Relaxed structures from a DFT study of these cases:
- a layer of atomic O on the Al-terminated γ-TiAl(110) surface; indices of the four-atom cell, 10.2 O atoms/nm²
- subsurface interstitial O under the Al-terminated γ-TiAl(110) surface; indices of the four-atom cell
- inward diffusion of O at the Al-terminated γ-TiAl(110) surface; indices of the four-atom cell
- outward diffusion of O at the Al-terminated γ-TiAl(110) surface; indices of the four-atom cell
- the transition state for diffusion of O into the Al-terminated γ-TiAl(110) surface; indices of the four-atom cell

They can include metastable forms, forms that only their symmetry keeps from distorting, and reference structures, such as a clean host or a free molecule. Many lattices were held, and may come from another functional. Learned potentials proposed many of the starting structures, and made any amorphous part.

A slab (30 Al, 7 O and 24 Ti atoms), relaxed in rev-vdW-DF2 with the first 18 atoms held:
61
Lattice="8.5959 0 0 -2.7507 7.9604 0 0 0 24.7" pbc="T T F"
Al 4.298 0 5.5
Al -0.459 1.327 5.5
Al 3.381 2.654 5.5
Al -1.375 3.98 5.5
Al 2.464 5.307 5.5
Al -2.292 6.634 5.5
Ti 1.92 0.663 6.904
Ti 5.759 1.99 6.904
Ti 1.003 3.317 6.904
Ti 4.842 4.644 6.904
Ti 0.086 5.97 6.904
Ti 3.925 7.297 6.904
Al 4.298 0 8.307
Al -0.459 1.327 8.307
Al 3.381 2.654 8.307
Al -1.375 3.98 8.307
Al 2.464 5.307 8.307
Al -2.292 6.634 8.307
Ti 1.913 0.66 9.735
Ti 5.758 1.991 9.715
Ti 1.003 3.317 9.725
Ti 4.843 4.643 9.715
Ti 0.093 5.973 9.735
Ti 3.926 7.297 9.734
Al 4.32 0.008 11.122
Al 8.114 1.314 11.119
Al 3.399 2.655 11.11
Al 7.203 3.979 11.11
Al 2.488 5.321 11.119
Al 6.282 6.626 11.122
Ti 1.003 3.317 12.442
Ti 1.9 0.657 12.481
Ti 5.758 1.987 12.518
Ti 4.845 4.648 12.518
Ti 0.105 5.977 12.481
Ti 3.926 7.298 12.601
Al 3.44 2.678 13.928
Al 7.162 3.956 13.929
Al 4.347 0 13.986
Al 8.091 1.302 13.965
Al 2.511 5.332 13.964
Al 6.255 6.635 13.986
Ti 1.943 0.692 15.115
Ti 1.003 3.318 15.058
Ti 0.063 5.943 15.115
Ti 5.751 1.929 15.449
Ti 4.849 4.707 15.447
Ti 3.927 7.299 15.915
O 1.53 1.971 16.726
O 0.479 4.666 16.725
Al -0.287 1.55 16.845
Al 3.266 2.739 16.815
Al -1.257 3.898 16.818
Al 2.296 5.086 16.843
Al -2.068 6.674 16.843
O -0.372 7.298 16.844
Al 1.323 7.92 16.842
O 4.432 1.566 17.406
O 6.173 5.07 17.41
O 2.558 6.768 17.364
O 5.295 7.828 17.364

A slab (30 Al, 7 O and 24 Ti atoms), relaxed in rev-vdW-DF2 with the first 18 atoms held:
61
Lattice="8.5959 0 0 -2.7507 7.9604 0 0 0 24.7" pbc="T T F"
Al 4.298 0 5.5
Al -0.459 1.327 5.5
Al 3.381 2.654 5.5
Al -1.375 3.98 5.5
Al 2.464 5.307 5.5
Al -2.292 6.634 5.5
Ti 1.92 0.663 6.904
Ti 5.759 1.99 6.904
Ti 1.003 3.317 6.904
Ti 4.842 4.644 6.904
Ti 0.086 5.97 6.904
Ti 3.925 7.297 6.904
Al 4.298 0 8.307
Al -0.459 1.327 8.307
Al 3.381 2.654 8.307
Al -1.375 3.98 8.307
Al 2.464 5.307 8.307
Al -2.292 6.634 8.307
Ti 1.924 0.665 9.736
Ti 5.759 1.99 9.73
Ti 0.998 3.315 9.736
Ti 4.841 4.644 9.716
Ti 0.086 5.97 9.724
Ti 3.927 7.296 9.716
Al 4.322 0.011 11.114
Al 8.113 1.316 11.123
Al 3.405 2.664 11.123
Al 7.196 3.969 11.114
Al 2.481 5.307 11.113
Al 6.287 6.634 11.113
Ti 1.957 0.676 12.473
Ti 0.965 3.304 12.473
Ti 4.864 4.651 12.517
Ti 0.086 5.97 12.457
Ti 3.903 7.29 12.517
Ti 5.759 1.99 12.597
Al 2.526 5.322 13.93
Al 6.241 6.619 13.93
Al 4.338 0.03 13.986
Al 8.081 1.313 13.963
Al 3.438 2.667 13.963
Al 7.18 3.95 13.985
Ti 1.886 0.664 15.094
Ti 1.036 3.317 15.094
Ti 0.086 5.97 15.087
Ti 4.888 4.598 15.462
Ti 3.879 7.342 15.461
Ti 5.758 1.99 15.928
O 1.461 1.99 16.759
Al -1.123 4.101 16.819
O 0.605 4.68 16.754
Al 2.437 5.18 16.824
Al -2.267 6.761 16.823
O -0.434 7.26 16.754
Al 1.293 7.84 16.82
Al -0.232 1.235 16.855
Al 3.153 2.745 16.856
O 4.349 1.536 17.364
O 7.168 2.445 17.363
O 6.185 5.115 17.403
O 2.582 6.825 17.403

A slab (30 Al, 7 O and 24 Ti atoms), relaxed in rev-vdW-DF2 with the first 18 atoms held:
61
Lattice="8.5959 0 0 -2.7507 7.9604 0 0 0 24.7" pbc="T T F"
Al 4.298 0 5.5
Al -0.459 1.327 5.5
Al 3.381 2.654 5.5
Al -1.375 3.98 5.5
Al 2.464 5.307 5.5
Al -2.292 6.634 5.5
Ti 1.92 0.663 6.904
Ti 5.759 1.99 6.904
Ti 1.003 3.317 6.904
Ti 4.842 4.644 6.904
Ti 0.086 5.97 6.904
Ti 3.925 7.297 6.904
Al 4.298 0 8.307
Al -0.459 1.327 8.307
Al 3.381 2.654 8.307
Al -1.375 3.98 8.307
Al 2.464 5.307 8.307
Al -2.292 6.634 8.307
Ti 1.925 0.664 9.728
Ti 5.764 1.99 9.737
Ti 1.003 3.315 9.746
Ti 4.838 4.642 9.738
Ti 0.081 5.97 9.717
Ti 3.928 7.296 9.73
Al 4.298 0.002 11.114
Al -0.448 1.337 11.12
Al 3.369 2.655 11.135
Al -1.362 3.982 11.118
Al 2.451 5.296 11.124
Al -2.292 6.633 11.109
Ti 1.898 0.652 12.503
Ti 5.811 2.008 12.5
Ti 4.823 4.647 12.499
Ti 0.079 5.976 12.485
Ti 3.938 7.306 12.488
Ti 0.982 3.298 12.6
Al 2.403 5.279 13.905
Al -2.287 6.663 13.912
Al 1.537 7.951 13.895
Al -0.428 1.354 13.988
Al 3.347 2.699 13.953
Al -1.329 3.968 13.964
Ti 5.669 1.994 15.185
Ti 4.941 4.695 15.209
Ti 3.923 7.34 15.225
Ti 1.941 0.748 15.255
Ti 0.107 5.918 15.259
Ti 0.922 3.279 15.935
O 4.018 5.83 16.503
O 6.202 0.679 16.737
O -0.354 7.386 16.737
O 5.292 3.366 16.844
Al 2.309 5.488 16.914
Al 3.631 2.562 16.975
Al 6.956 4.133 17.035
Al 4.241 0.022 17.063
Al 7.929 1.054 17.137
O -0.471 2.815 17.334
O 2.324 3.726 17.34
Al -1.804 6.633 17.494
O 5.862 7.874 18.226

A slab (30 Al, 7 O and 24 Ti atoms), relaxed in rev-vdW-DF2 with the first 18 atoms held:
61
Lattice="8.5959 0 0 -2.7507 7.9604 0 0 0 24.7" pbc="T T F"
Al 4.298 0 5.5
Al -0.459 1.327 5.5
Al 3.381 2.654 5.5
Al -1.375 3.98 5.5
Al 2.464 5.307 5.5
Al -2.292 6.634 5.5
Ti 1.92 0.663 6.904
Ti 5.759 1.99 6.904
Ti 1.003 3.317 6.904
Ti 4.842 4.644 6.904
Ti 0.086 5.97 6.904
Ti 3.925 7.297 6.904
Al 4.298 0 8.307
Al -0.459 1.327 8.307
Al 3.381 2.654 8.307
Al -1.375 3.98 8.307
Al 2.464 5.307 8.307
Al -2.292 6.634 8.307
Ti 1.911 0.66 9.734
Ti 5.761 1.992 9.716
Ti 0.998 3.315 9.726
Ti 4.846 4.644 9.716
Ti 0.087 5.97 9.735
Ti 3.926 7.297 9.732
Al 4.322 0.007 11.124
Al 8.115 1.317 11.121
Al 3.4 2.655 11.113
Al 7.201 3.976 11.116
Al 2.488 5.32 11.12
Al 6.281 6.624 11.124
Ti 1.89 0.652 12.478
Ti 5.772 1.991 12.53
Ti 0.998 3.314 12.459
Ti 4.841 4.644 12.532
Ti 0.095 5.972 12.482
Ti 3.94 7.3 12.593
Al 3.438 2.669 13.908
Al 2.497 5.335 13.943
Al 1.596 7.955 13.939
Al 8.104 1.308 13.988
Al 7.167 3.957 13.959
Al 6.264 6.624 13.991
Ti 1.993 0.69 15.12
Ti 1.054 3.324 15.102
Ti 0.098 5.969 15.127
Ti 5.686 1.883 15.51
Ti 4.723 4.673 15.508
Ti 3.818 7.254 15.929
Al -0.228 1.42 16.72
Al -1.264 4.013 16.71
Al -2.069 6.689 16.737
O 1.494 1.991 16.781
O 0.474 4.632 16.787
O -0.361 7.282 16.832
Al 4.058 0.089 16.93
Al 3.302 2.627 16.861
Al 2.278 5.057 16.916
O 7.027 2.392 17.275
O 6.075 5.091 17.274
O 5.242 7.754 17.304
O 2.458 6.765 17.404

A slab (30 Al, 7 O and 24 Ti atoms), relaxed in rev-vdW-DF2 with the first 18 atoms held:
61
Lattice="8.5959 0 0 -2.7507 7.9604 0 0 0 24.7" pbc="T T F"
Al 4.298 0 5.5
Al -0.459 1.327 5.5
Al 3.381 2.654 5.5
Al -1.375 3.98 5.5
Al 2.464 5.307 5.5
Al -2.292 6.634 5.5
Ti 1.92 0.663 6.904
Ti 5.759 1.99 6.904
Ti 1.003 3.317 6.904
Ti 4.842 4.644 6.904
Ti 0.086 5.97 6.904
Ti 3.925 7.297 6.904
Al 4.298 0 8.307
Al -0.459 1.327 8.307
Al 3.381 2.654 8.307
Al -1.375 3.98 8.307
Al 2.464 5.307 8.307
Al -2.292 6.634 8.307
Ti 1.915 0.659 9.73
Ti 5.759 1.99 9.71
Ti 1.008 3.321 9.73
Ti 4.843 4.642 9.726
Ti 0.086 5.97 9.738
Ti 3.925 7.299 9.726
Al 4.315 0.001 11.117
Al 8.12 1.322 11.109
Al 3.399 2.657 11.11
Al 7.204 3.979 11.116
Al 2.495 5.325 11.127
Al 6.274 6.615 11.127
Ti 1.886 0.65 12.46
Ti 5.76 1.99 12.49
Ti 1.036 3.329 12.46
Ti 0.086 5.97 12.485
Ti 4.834 4.637 12.569
Ti 3.934 7.303 12.569
Al 8.094 1.294 13.93
Al 3.425 2.684 13.929
Al 7.164 3.98 13.927
Al 1.605 7.959 13.928
Al 2.532 5.331 14.023
Al 6.236 6.609 14.023
Ti 1.953 0.675 15.084
Ti 0.97 3.303 15.084
Ti 0.086 5.97 15.12
Ti 5.76 1.99 15.299
Ti 4.84 4.623 15.823
Ti 3.928 7.316 15.823
O 1.461 1.989 16.714
Al 4.156 0.116 16.842
Al -0.36 1.514 16.811
Al 3.282 2.465 16.81
Al -1.234 3.864 16.842
O 0.466 4.647 16.794
Al 2.185 5.21 16.816
Al -2.013 6.729 16.816
O -0.295 7.292 16.794
O 3.466 4.137 17.362
O 6.199 5.098 17.361
O 2.568 6.842 17.36
O 5.301 7.803 17.363

A slab (30 Al, 7 O and 24 Ti atoms), relaxed in rev-vdW-DF2 with the first 18 atoms held:
61
Lattice="8.5959 0 0 -2.7507 7.9604 0 0 0 24.7" pbc="T T F"
Al 4.298 0 5.5
Al -0.459 1.327 5.5
Al 3.381 2.654 5.5
Al -1.375 3.98 5.5
Al 2.464 5.307 5.5
Al -2.292 6.634 5.5
Ti 1.92 0.663 6.904
Ti 5.759 1.99 6.904
Ti 1.003 3.317 6.904
Ti 4.842 4.644 6.904
Ti 0.086 5.97 6.904
Ti 3.925 7.297 6.904
Al 4.298 0 8.307
Al -0.459 1.327 8.307
Al 3.381 2.654 8.307
Al -1.375 3.98 8.307
Al 2.464 5.307 8.307
Al -2.292 6.634 8.307
Ti 1.914 0.662 9.735
Ti 5.756 1.991 9.726
Ti 1 3.316 9.729
Ti 4.845 4.643 9.717
Ti 0.093 5.972 9.739
Ti 3.925 7.299 9.749
Al 8.125 1.318 11.118
Al 3.383 2.654 11.11
Al -1.376 3.983 11.109
Al 2.478 5.322 11.127
Al 6.291 6.635 11.122
Al 1.558 7.958 11.134
Ti 1.872 0.652 12.499
Ti 5.771 2.002 12.502
Ti 0.996 3.315 12.477
Ti 4.858 4.645 12.486
Ti 0.095 5.968 12.508
Ti 3.947 7.318 12.608
Al 3.392 2.685 13.891
Al 7.213 3.964 13.911
Al 2.52 5.346 13.906
Al 8.107 1.31 13.983
Al 6.254 6.656 13.972
Al 1.575 7.925 13.952
Ti 1.991 0.735 15.187
Ti 5.739 1.893 15.25
Ti 0.992 3.321 15.196
Ti -0.029 5.965 15.237
Ti 4.812 4.693 15.269
Ti 4.018 7.334 15.959
O 0.87 4.819 16.519
O 1.465 2.022 16.75
O 5.29 3.276 16.728
O -0.331 7.317 16.834
Al 4.097 0.132 16.947
Al 2.584 5.134 16.921
Al -0.293 1.637 17.037
Al 3.441 2.673 17.057
Al -1.959 6.554 17.169
O 5.412 7.837 17.341
O 2.615 6.889 17.351
Al 6.869 3.675 17.506
O 6.758 5.221 18.246

A slab (30 Al, 7 O and 24 Ti atoms), relaxed in rev-vdW-DF2 with the first 18 atoms held:
61
Lattice="8.5959 0 0 -2.7507 7.9604 0 0 0 24.7" pbc="T T F"
Al 4.298 0 5.5
Al -0.459 1.327 5.5
Al 3.381 2.654 5.5
Al -1.375 3.98 5.5
Al 2.464 5.307 5.5
Al -2.292 6.634 5.5
Ti 1.92 0.663 6.904
Ti 5.759 1.99 6.904
Ti 1.003 3.317 6.904
Ti 4.842 4.644 6.904
Ti 0.086 5.97 6.904
Ti 3.925 7.297 6.904
Al 4.298 0 8.307
Al -0.459 1.327 8.307
Al 3.381 2.654 8.307
Al -1.375 3.98 8.307
Al 2.464 5.307 8.307
Al -2.292 6.634 8.307
Ti 1.915 0.66 9.729
Ti 5.758 1.989 9.706
Ti 1.011 3.319 9.736
Ti 4.839 4.64 9.731
Ti 0.091 5.973 9.737
Ti 3.922 7.295 9.726
Al 4.314 0.001 11.113
Al 8.121 1.321 11.11
Al 3.398 2.66 11.115
Al 7.208 3.977 11.115
Al 2.489 5.316 11.133
Al 6.278 6.621 11.123
Ti 1.9 0.655 12.467
Ti 5.756 1.986 12.467
Ti 1.033 3.32 12.489
Ti 0.079 5.967 12.484
Ti 4.847 4.643 12.569
Ti 3.937 7.3 12.57
Al 4.348 0.008 13.935
Al 8.089 1.302 13.924
Al 3.429 2.698 13.911
Al 7.177 3.971 13.931
Al 2.506 5.32 13.992
Al 6.258 6.627 14
Ti 1.943 0.696 15.102
Ti 0.069 5.969 15.121
Ti 0.955 3.286 15.159
Ti 5.73 2.031 15.37
Ti 3.978 7.31 15.719
Ti 4.983 4.692 15.78
Al -0.374 1.465 16.643
Al 4.124 0.028 16.727
Al 3.217 2.629 16.652
Al 2.243 5.204 16.731
Al -1.113 3.869 16.921
O 0.511 4.729 16.854
Al -2.018 6.774 16.862
O -0.328 7.383 16.875
O 4.597 1.645 17.203
O 3.644 4.264 17.244
O 2.606 6.85 17.232
O 5.242 7.795 17.349
O 6.298 5.108 17.364

A slab (30 Al, 7 O and 24 Ti atoms), relaxed in rev-vdW-DF2 with the first 18 atoms held:
61
Lattice="8.5959 0 0 -2.7507 7.9604 0 0 0 24.7" pbc="T T F"
Al 4.298 0 5.5
Al -0.459 1.327 5.5
Al 3.381 2.654 5.5
Al -1.375 3.98 5.5
Al 2.464 5.307 5.5
Al -2.292 6.634 5.5
Ti 1.92 0.663 6.904
Ti 5.759 1.99 6.904
Ti 1.003 3.317 6.904
Ti 4.842 4.644 6.904
Ti 0.086 5.97 6.904
Ti 3.925 7.297 6.904
Al 4.298 0 8.307
Al -0.459 1.327 8.307
Al 3.381 2.654 8.307
Al -1.375 3.98 8.307
Al 2.464 5.307 8.307
Al -2.292 6.634 8.307
Ti 1.917 0.663 9.742
Ti 5.755 1.985 9.71
Ti 1.013 3.316 9.723
Ti 4.841 4.642 9.717
Ti 0.094 5.971 9.733
Ti 3.919 7.298 9.746
Al 8.132 1.318 11.124
Al 3.387 2.659 11.108
Al 7.217 3.978 11.093
Al 2.482 5.331 11.13
Al 6.283 6.64 11.11
Al 1.55 7.958 11.133
Ti 1.89 0.667 12.54
Ti 5.748 1.986 12.455
Ti 1.046 3.331 12.473
Ti 4.828 4.653 12.531
Ti 0.066 5.968 12.506
Ti 3.943 7.331 12.621
Al 7.209 3.953 13.811
Al 3.403 2.763 13.904
Al 6.268 6.661 13.894
Al 4.298 0.042 13.95
Al 8.117 1.328 13.961
Al 2.476 5.385 14.006
Ti 5.737 2.045 15.224
Ti 0.884 3.373 15.202
Ti -0.008 6.023 15.176
Ti 2.001 0.905 15.271
Ti 4.869 4.768 15.485
O 6.499 5.922 15.695
Ti 3.799 7.466 15.791
Al 3.457 2.722 16.63
Al -0.514 1.555 16.696
Al 2.267 5.336 16.764
O -0.352 7.483 16.844
Al 4.112 0.28 16.881
O 0.576 4.742 16.868
O 3.717 4.419 17.182
O 5.299 7.787 17.226
Al -1.915 6.693 17.35
O 2.508 6.979 17.362
Al -0.989 3.974 17.476
O -1.77 5.271 18.313

A slab (30 Al, 7 O and 24 Ti atoms), relaxed in rev-vdW-DF2 with the first 18 atoms held:
61
Lattice="8.5959 0 0 -2.7507 7.9604 0 0 0 24.7" pbc="T T F"
Al 4.298 0 5.5
Al -0.459 1.327 5.5
Al 3.381 2.654 5.5
Al -1.375 3.98 5.5
Al 2.464 5.307 5.5
Al -2.292 6.634 5.5
Ti 1.92 0.663 6.904
Ti 5.759 1.99 6.904
Ti 1.003 3.317 6.904
Ti 4.842 4.644 6.904
Ti 0.086 5.97 6.904
Ti 3.925 7.297 6.904
Al 4.298 0 8.307
Al -0.459 1.327 8.307
Al 3.381 2.654 8.307
Al -1.375 3.98 8.307
Al 2.464 5.307 8.307
Al -2.292 6.634 8.307
Ti 1.908 0.657 9.732
Ti 5.76 1.991 9.703
Ti 1.01 3.321 9.734
Ti 4.846 4.642 9.738
Ti 0.082 5.971 9.741
Ti 3.929 7.302 9.733
Al 4.315 0.003 11.109
Al 8.12 1.323 11.108
Al 3.397 2.66 11.098
Al 7.208 3.984 11.125
Al 2.489 5.317 11.118
Al 6.273 6.617 11.144
Ti 1.902 0.67 12.477
Ti 5.754 1.993 12.466
Ti 1.053 3.328 12.489
Ti 0.136 5.989 12.488
Ti 4.817 4.654 12.597
Ti 3.928 7.286 12.593
Al 4.302 0.022 13.92
Al 8.104 1.298 13.905
Al 3.395 2.656 13.901
Al 7.184 3.988 13.918
Al 2.36 5.254 13.997
Al -2.197 6.672 13.958
O 4.171 5.907 14.229
Ti 1.964 0.716 15.175
Ti 5.75 1.991 15.231
Ti 0.942 3.268 15.18
Ti 0.089 5.979 15.16
Ti 4.905 4.696 15.846
Ti 3.844 7.25 15.856
Al -0.478 1.413 16.62
Al 3.369 2.581 16.616
Al 4.082 0.168 16.879
Al -1.201 3.806 16.889
O 0.455 4.636 16.886
Al 2.16 5.182 16.903
Al -2.055 6.757 16.86
O -0.345 7.304 16.864
O 3.551 4.21 17.369
O 6.258 5.084 17.358
O 2.468 6.859 17.38
O 5.182 7.747 17.37

A slab (30 Al, 7 O and 24 Ti atoms), relaxed in rev-vdW-DF2 with the first 18 atoms held:
61
Lattice="8.5959 0 0 -2.7507 7.9604 0 0 0 24.7" pbc="T T F"
Al 4.298 0 5.5
Al -0.459 1.327 5.5
Al 3.381 2.654 5.5
Al -1.375 3.98 5.5
Al 2.464 5.307 5.5
Al -2.292 6.634 5.5
Ti 1.92 0.663 6.904
Ti 5.759 1.99 6.904
Ti 1.003 3.317 6.904
Ti 4.842 4.644 6.904
Ti 0.086 5.97 6.904
Ti 3.925 7.297 6.904
Al 4.298 0 8.307
Al -0.459 1.327 8.307
Al 3.381 2.654 8.307
Al -1.375 3.98 8.307
Al 2.464 5.307 8.307
Al -2.292 6.634 8.307
Ti 1.894 0.651 9.739
Ti 5.758 1.99 9.717
Ti 4.865 4.624 9.721
Ti 3.94 7.325 9.714
Ti 1.011 3.316 9.761
Ti 0.081 5.973 9.77
Al 2.47 5.314 11.032
Al 4.281 0.003 11.148
Al 8.128 1.333 11.108
Al 3.379 2.636 11.142
Al 7.213 3.966 11.12
Al 6.267 6.614 11.13
Ti 1.816 0.617 12.546
Ti 5.774 1.982 12.508
Ti 0.932 3.259 12.533
Ti 4.004 7.37 12.545
Ti 4.928 4.627 12.577
Ti -0.062 5.937 12.55
O 3.152 5.575 12.716
Al 8.093 1.27 14.013
Al 3.408 2.655 13.971
Al 7.163 3.961 14.02
Al 1.567 7.958 13.978
Al 6.207 6.601 14.131
Al 2.512 5.269 14.351
Ti 1.971 0.686 15.25
Ti 0.929 3.256 15.238
Ti 0.097 5.958 15.224
Ti 5.757 1.964 15.341
Ti 4.922 4.625 15.98
Ti 3.861 7.286 16.026
Al -0.417 1.407 16.732
Al 3.342 2.547 16.681
Al -2.037 6.74 16.937
O -0.322 7.276 16.921
Al 4.092 0.147 16.955
Al -1.195 3.792 17.007
O 0.444 4.618 16.99
Al 2.152 5.155 16.993
O 3.536 4.169 17.45
O 6.258 5.079 17.47
O 2.473 6.83 17.475
O 5.215 7.74 17.491

A slab (30 Al, 7 O and 24 Ti atoms), relaxed in rev-vdW-DF2 with the first 18 atoms held:
61
Lattice="8.5959 0 0 -2.7507 7.9604 0 0 0 24.7" pbc="T T F"
Al 4.298 0 5.5
Al -0.459 1.327 5.5
Al 3.381 2.654 5.5
Al -1.375 3.98 5.5
Al 2.464 5.307 5.5
Al -2.292 6.634 5.5
Ti 1.92 0.663 6.904
Ti 5.759 1.99 6.904
Ti 1.003 3.317 6.904
Ti 4.842 4.644 6.904
Ti 0.086 5.97 6.904
Ti 3.925 7.297 6.904
Al 4.298 0 8.307
Al -0.459 1.327 8.307
Al 3.381 2.654 8.307
Al -1.375 3.98 8.307
Al 2.464 5.307 8.307
Al -2.292 6.634 8.307
Ti 1.91 0.658 9.744
Ti 5.756 1.991 9.71
Ti 1.007 3.321 9.726
Ti 4.849 4.638 9.719
Ti 0.081 5.968 9.732
Ti 3.931 7.306 9.723
Al 8.119 1.326 11.106
Al 3.387 2.658 11.117
Al -1.372 3.983 11.14
Al 2.509 5.33 11.111
Al 6.263 6.625 11.123
Al 1.554 7.95 11.128
Ti 1.86 0.645 12.499
Ti 5.743 1.985 12.46
Ti 1.033 3.276 12.479
Ti 4.81 4.627 12.546
Ti 0.03 6 12.486
Ti 3.916 7.322 12.572
O 1.038 4.817 13.844
Al 4.35 0.026 13.938
Al 8.08 1.31 13.94
Al 3.454 2.706 13.934
Al 7.027 3.959 13.99
Al 6.227 6.622 14.04
Al 2.791 5.425 14.133
Ti 1.989 0.747 15.149
Ti 0.948 3.271 15.193
Ti 0.054 6.011 15.16
Ti 5.7 1.968 15.286
Ti 4.862 4.631 15.894
Ti 3.777 7.358 15.886
Al -0.467 1.454 16.632
Al 3.297 2.576 16.675
Al -1.164 3.865 16.839
O 0.539 4.694 16.8
Al -2.058 6.761 16.826
O -0.341 7.314 16.835
Al 4.068 0.193 16.936
Al 2.251 5.249 16.925
O 5.204 7.774 17.343
O 6.273 5.1 17.369
O 3.545 4.184 17.452
O 2.476 6.913 17.461

A slab (30 Al, 7 O and 24 Ti atoms), relaxed in rev-vdW-DF2 with the first 18 atoms held:
61
Lattice="8.5959 0 0 -2.7507 7.9604 0 0 0 24.7" pbc="T T F"
Al 4.298 0 5.5
Al -0.459 1.327 5.5
Al 3.381 2.654 5.5
Al -1.375 3.98 5.5
Al 2.464 5.307 5.5
Al -2.292 6.634 5.5
Ti 1.92 0.663 6.904
Ti 5.759 1.99 6.904
Ti 1.003 3.317 6.904
Ti 4.842 4.644 6.904
Ti 0.086 5.97 6.904
Ti 3.925 7.297 6.904
Al 4.298 0 8.307
Al -0.459 1.327 8.307
Al 3.381 2.654 8.307
Al -1.375 3.98 8.307
Al 2.464 5.307 8.307
Al -2.292 6.634 8.307
Ti 1.909 0.657 9.727
Ti 5.766 1.986 9.698
Ti 1.007 3.32 9.73
Ti 4.85 4.649 9.72
Ti 0.084 5.971 9.747
Ti 3.919 7.301 9.734
Al 4.297 -0.001 11.128
Al -0.46 1.329 11.135
Al 3.412 2.669 11.089
Al 7.201 3.973 11.115
Al 2.489 5.316 11.137
Al 6.275 6.616 11.119
Ti 1.862 0.595 12.484
Ti 5.723 1.964 12.455
Ti 0.995 3.363 12.477
Ti 0.077 5.961 12.501
Ti 4.831 4.654 12.557
Ti 3.927 7.287 12.565
O 1.956 2.178 13.825
Al 7.17 3.946 13.933
Al 1.624 7.932 13.941
Al 7.974 1.213 13.97
Al 3.665 2.825 14.003
Al 6.245 6.628 14.05
Al 2.548 5.354 14.064
Ti 0.083 5.95 15.137
Ti 2 0.719 15.214
Ti 0.897 3.222 15.231
Ti 5.732 1.924 15.306
Ti 4.883 4.657 15.827
Ti 3.806 7.279 15.883
Al -0.453 1.394 16.636
Al 3.393 2.567 16.732
O 0.491 4.631 16.828
Al -2.027 6.75 16.833
O -0.312 7.313 16.849
Al -1.207 3.809 16.862
Al 2.211 5.173 16.865
Al 4.11 0.16 16.96
O 6.274 5.09 17.345
O 5.193 7.716 17.349
O 3.579 4.217 17.411
O 2.479 6.83 17.415

A slab (30 Al, 7 O and 24 Ti atoms), relaxed in rev-vdW-DF2 with the first 18 atoms held:
61
Lattice="8.5959 0 0 -2.7507 7.9604 0 0 0 24.7" pbc="T T F"
Al 4.298 0 5.5
Al -0.459 1.327 5.5
Al 3.381 2.654 5.5
Al -1.375 3.98 5.5
Al 2.464 5.307 5.5
Al -2.292 6.634 5.5
Ti 1.92 0.663 6.904
Ti 5.759 1.99 6.904
Ti 1.003 3.317 6.904
Ti 4.842 4.644 6.904
Ti 0.086 5.97 6.904
Ti 3.925 7.297 6.904
Al 4.298 0 8.307
Al -0.459 1.327 8.307
Al 3.381 2.654 8.307
Al -1.375 3.98 8.307
Al 2.464 5.307 8.307
Al -2.292 6.634 8.307
Ti 1.911 0.661 9.733
Ti 5.762 1.989 9.707
Ti 1.009 3.319 9.737
Ti 4.845 4.643 9.735
Ti 0.078 5.962 9.734
Ti 3.934 7.296 9.721
Al 8.123 1.324 11.125
Al 3.402 2.666 11.112
Al 7.204 3.972 11.129
Al 2.487 5.322 11.124
Al 6.289 6.622 11.134
Al 1.543 7.953 11.09
Ti 1.944 0.691 12.488
Ti 5.751 1.968 12.486
Ti 1.064 3.351 12.493
Ti 0.099 5.973 12.495
Ti 3.936 7.279 12.537
Ti 4.827 4.638 12.592
Al -0.374 1.377 13.888
Al 7.164 4.007 13.926
Al 1.38 7.931 13.915
O 5.925 0.464 14.048
Al 3.389 2.742 13.952
Al 2.479 5.305 14.038
Al 6.242 6.663 14.03
Ti 1.976 0.777 15.212
Ti 0.917 3.327 15.19
Ti 0.064 6.014 15.178
Ti 5.757 2.083 15.296
Ti 4.871 4.718 15.804
Ti 3.737 7.434 15.835
Al -0.488 1.47 16.623
Al 3.373 2.627 16.671
Al -2.107 6.802 16.836
Al -1.218 3.885 16.898
O 0.453 4.693 16.884
Al 2.165 5.258 16.857
O -0.402 7.332 16.905
Al 3.987 0.215 16.989
O 6.209 5.139 17.346
O 5.121 7.786 17.329
O 3.526 4.28 17.359
O 2.436 6.924 17.38

A slab (30 Al, 7 O and 24 Ti atoms), relaxed in rev-vdW-DF2 with the first 18 atoms held:
61
Lattice="8.5959 0 0 -2.7507 7.9604 0 0 0 24.7" pbc="T T F"
Al 4.298 0 5.5
Al -0.459 1.327 5.5
Al 3.381 2.654 5.5
Al -1.375 3.98 5.5
Al 2.464 5.307 5.5
Al -2.292 6.634 5.5
Ti 1.92 0.663 6.904
Ti 5.759 1.99 6.904
Ti 1.003 3.317 6.904
Ti 4.842 4.644 6.904
Ti 0.086 5.97 6.904
Ti 3.925 7.297 6.904
Al 4.298 0 8.307
Al -0.459 1.327 8.307
Al 3.381 2.654 8.307
Al -1.375 3.98 8.307
Al 2.464 5.307 8.307
Al -2.292 6.634 8.307
Ti 1.915 0.663 9.738
Ti 5.761 1.991 9.714
Ti 1.015 3.321 9.738
Ti 4.842 4.643 9.724
Ti 0.081 5.967 9.735
Ti 3.927 7.301 9.715
Al -0.458 1.333 11.118
Al 3.399 2.656 11.121
Al 7.208 3.97 11.118
Al 2.48 5.321 11.125
Al 6.285 6.629 11.105
Al 1.546 7.957 11.115
Ti 1.892 0.65 12.531
Ti 5.769 1.983 12.47
Ti 1.063 3.337 12.509
Ti 0.013 5.939 12.493
Ti 3.956 7.324 12.516
Ti 4.854 4.649 12.574
Al 4.329 0.004 13.874
Al 8.129 1.286 13.932
Al 6.241 6.626 13.943
Al 3.466 2.703 13.95
Al 7.181 3.974 13.956
Al 2.532 5.271 13.953
Ti 0.192 5.899 15.141
Ti 2.048 0.744 15.223
Ti 0.932 3.217 15.197
Ti 5.834 1.99 15.314
Ti 3.774 7.206 15.382
O 5.718 6.641 15.816
Ti 5.068 4.704 16.108
Al 3.436 2.542 16.645
O -0.237 7.234 16.704
Al 4.263 0.14 16.818
O 0.628 4.601 16.842
Al 2.329 5.198 16.79
Al 7.958 1.26 16.894
Al -1.043 3.792 17.024
O 2.626 6.836 17.318
O 3.652 4.183 17.388
Al -1.885 6.829 17.369
O 6.503 5.085 17.629
O 0.12 0.227 18.082
